First-principles data

RPBE on r2SCAN geometries predicts that the recoil ejection of OH from the surface of amorphous SiO2 with 1.4 free OH per nm² (kick along the outward normal to the group OH as a whole, which has 1 O-Si bond to the surface and whose O lies 0.11 Å below the highest atom, 1.45 nm² cell at 0 K) (remark: not checked against measurements; a learned potential made the glass) has an unrelaxed removal energy of neutral OH (all atoms fixed) of 5.48 eV.
RPBE on r2SCAN geometries gives the recoil ejection of H from the surface of p(2×2)-reconstructed Si(100) slab (initially adsorbate-free, tilted dimers) with HF added at an areal density of 5.1 nm⁻² (1.18 nm² slab at 0 K, outermost H launched along the outward normal, 1 bond to substrate Si) (remark: the same calculation in r2SCAN missed its lab check on differences between elements' cohesive energies) an E_removal (neutral H to infinite separation, unrelaxed) of 3.34 eV.
PBEsol on r2SCAN geometries gives the recoil ejection of SiF from the surface of rearranged amorphous Si3N4 with F and NH (1.16 nm² cell, 0 K, initial velocity along the outward normal given to the whole SiF unit, which is anchored by 3 Si-N bonds and whose Si sits 1.49 Å below the top atom) (remark: not checked against measurements; a learned potential made the glass) an unrelaxed removal energy of neutral SiF (all atoms fixed) of 12.46 eV.
HSE06 on r2SCAN geometries predicts that the recoil ejection of F from the surface of Si0.5Ge0.5(100)-(2×1), with one H on each dimer atom, then modified (H replaced by F: 1.6 per nm²) (1.22 nm² slab at 0 K, outermost F launched along the outward normal, 1 bond to substrate Si) (remark: not checked against measurements) has an E_removal (neutral F to infinite separation, unrelaxed) of 5.74 eV.
RPBE on r2SCAN geometries gives the recoil ejection of CuF from the surface of initially adsorbate-free Cu(111) slab with F added at an areal density of 4.6 nm⁻² (kick along the outward normal to the group CuF as a whole with ligands that it shared with its neighbours, which has 9 Cu-Cu and 2 F-Cu bonds to the surface and whose Cu lies 1.45 Å below the highest atom, 0.66 nm² cell at 0 K) (remark: the same calculation in r2SCAN missed its lab check on differences between elements' cohesive energies) an unrelaxed removal energy of neutral CuF (all atoms fixed) of 3.55 eV.